compound & symmetry & case & measured & functional & remark & result \\
\hline
NbTe5 & Cmcm & - & - & TM & - & N(E) within ~0.4 eV of E_F 0.457 states/eV per atom \\
Hf2Mn3Fe & P63/mmc & - & - & r²SCAN & - & mean atomic volume 16.0 A^3/atom \\
(001)-oriented BaAsF surface & No. 63 & 4.3 Å film & - & r²SCAN & - & N(E) within ~0.2 eV of E_F 1.011 states/eV per atom \\
HfZr3Sb2P2 & P3m1 & (11-20) surface, 9.5 Å film & - & HSE & - & N(E) within ~0.2 eV of E_F 0.339 states/eV per atom \\
cadmium diphosphide & No. 33 & Fe substitutional on P (Fe_P) (site 1 of 2), 1 in 16 & undoped CdP2 (phase not stated): band gap 2.02 eV & r²SCAN & - & computed largest spacing between adjacent energy levels near the Fermi level 0.897 eV; computed gap between the highest occupied and lowest unoccupied levels 0.897 eV \\
(100)-oriented Pd7Au3 surface & No. 12 & 14.0 Å film & - & optB88-vdW & doubtful: it includes the strain energy of another functional's geometry & surface energy γ 1.75 J m⁻² \\
(110)-oriented FeIr2Rh surface & No. 25 & 6.5 Å film & - & optB88-vdW & not the ground state & workfunction 5.12 eV \\
OsRuRh8 & No. 10 & - & - & TM & - & N(E) within ~0.4 eV of E_F 1.204 states/eV per atom \\
AlGaSi2O6 & P31m & - & - & MACE-MPA-0 (machine-learned potential) & - & transverse acoustic velocity v_T in polycrystalline form 4.523 km s⁻¹; Debye temperature from elastic wave velocities 662.9 K \\
D019 Ti3In & P63/mmc & Pb substituting for Ti, 1 in 18 & - & r²SCAN & - & substitution energy 0.73 eV \\
Zn2WO4 & C2/c & - & - & SOGGA & - & CBM effective mass 0.68 mₑ \\
(010)-oriented orthorhombic nickel germanide surface & - & 3.4 Å film & - & r²SCAN+rVV10 & - & N(E) within ~0.4 eV of E_F 0.683 states/eV per atom \\
hexagonal barium titanate & - & As substitutional on O (As_O) (site 1 of 2), 1 in 18 & - & HSE & - & computed gap between the highest occupied and lowest unoccupied levels 0.000 eV \\
ScAl3N4 & Amm2 & neutral O interstitial, 64-atom cell, from the pure elements & - & HSE & - & ΔE_f 0.19 eV \\
(100)-oriented YAg2GaAl surface & No. 129 & 8.3 Å film & - & EV93 & - & workfunction 3.61 eV \\
RuPd7 & Fm-3m & neutral O interstitial, 32-atom cell, Ru-rich & - & DFT-LDA & doubtful: it includes the strain energy of another functional's geometry & ΔE_f -0.59 eV \\